First-principles data

At the PET-OMat-S (machine-learned potential) level, a substitutional sulfur impurity at the selenium site in HgGa4As4Se (R3m) (on 1 of 4 sublattice sites) shows a substitution energy of -0.10 eV.
According to HSE06, the (010) surface of AgH3NBr (P21/m) (8.9 Å slab) has a theoretical smallest direct gap of 3.726 eV.
At the MS-PBEl level, Pb substituting for Sb in Ca5Sb3 (P63/mcm) (1 in 12) shows a density of states within about 0.4 eV of the Fermi level of 0.254 states/eV per atom.
At the HSE06 level, Ni5SnSe2 (I4/mmm) shows a density of states within about 0.2 eV of the Fermi level of 0.426 states/eV per atom.
At the MS-PBEl level, a substitutional arsenic impurity at the germanium site in Co6SiGe2 (P-62m) (on 1 of 6 sublattice sites) (remark: doubtful: it includes the strain energy of another functional's geometry) shows a substitution energy of -0.03 eV.
At the r2SCAN level, a substitutional indium impurity at the zinc site (site 3 of 4) in ordered ZnS0.875Se0.125 (P-4m2) (6.25% In-doped) shows a lattice constant a of 3.872 Å, a lattice constant c of 21.92 Å, a mean distance from the doped site to its 4 nearest neighbours of 2.623 Å and a change in volume per atom of 2.984 %.
According to PBEsol, Mn substituting for Ru in Ta6CrRu (I4/mmm) (1 in 4) has a density of states within about 0.4 eV of the Fermi level of 0.793 states/eV per atom.
According to r2SCAN+rVV10, a two-dimensional crystal of Zr3TaSe7Te (Cm) (N = 2 layers) has a work function of 5.10 eV.
According to HSE12s, the (110) surface of PtCu2Al (F-43m) (4.2 Å slab) (remark: doubtful) has a density of states within about 0.2 eV of the Fermi level of 0.296 states/eV per atom.
According to LDA, the (110) surface of TiCu8 (I4/mmm) (10.9 Å film) has a work function of 4.80 eV.
According to PBEsol, a substitutional tin impurity at the arsenic site (site 1 of 3) in In6NP2As3 (P1) (on 1 of 12 sublattice sites) (remark: doubtful) has a substitution energy of 1.53 eV.
According to PBEsol, Ni2V2O7 (C2/m) has a net magnetic moment of 0.36 μB/atom.
According to PBEsol, the (11-20) surface of In2GaPSb2 (P3m1) (8.7 Å slab) has an ionization energy of 4.73 eV.
According to r2SCAN, the (100) surface of Ca2Pd3 (P4/mbm) (7.0 Å slab) has a mean distance to the nearest neighbour of 2.724 Å, a distance between the film's outermost nuclei of 5.667 Å and a shortest distance between two atoms of 2.620 Å.
According to HSE06, the (110) surface of CsZnI3 (C2/m) (8.2 Å slab) has an ionization energy of 6.68 eV.
At the r2SCAN level, the (100) surface of Ni4InSn6 (I-42m) (10.1 Å slab) shows a surface energy of 0.75 J/m2.
According to PBEsol, a substitutional platinum impurity at the nickel site in ScTiNi2 (P4/mmm) (25% Pt-doped) has a density of states within about 0.4 eV of the Fermi level of 0.951 states/eV per atom.
At the HSE12 level, the (100) surface of ZrSnS4 (P21) (6.2 Å slab) shows an ionization energy of 7.57 eV.
At the r2SCAN level, a substitutional vanadium impurity at the niobium site in layered LiNbO2 (on 1 of 8 sublattice sites) shows a lattice constant a of 2.883 Å, a lattice constant c of 10.39 Å, a mean distance from the doped site to its 6 nearest neighbours of 2.080 Å and a change in volume per atom of -1.740 %.
At the PBEsol level, the (100) surface of Rh3In (Pmmn) (9.0 Å slab) shows a work function of 4.86 eV.
At the r2SCAN level, a substitutional antimony impurity at the cadmium site (site 1 of 2) in ordered Cd0.5Zn0.5S0.75Se0.25 (R3m) (on 1 of 8 sublattice sites) (remark: doubtful: the cell's symmetry or starting geometry may have kept it from a lower structure) shows a substitution energy of 3.32 eV.
According to r2SCAN, AgZn2Ga (R3m) has a density of states within about 0.4 eV of the Fermi level of 0.269 states/eV per atom.
According to r2SCAN, the (10-10) surface of CaMgPt2Al2 (P-3m1) (11.4 Å film) has a work function of 4.35 eV.
According to PBEsol+DMFT, a substitutional germanium impurity at the aluminum site in ordered Fe3Ga0.5Al0.5 (P4/mmm) (on 1 of 4 sublattice sites) has a largest lasting moment of a d shell in the paramagnet of 1.760 μB and a largest instantaneous moment of a d shell of 2.312 μB.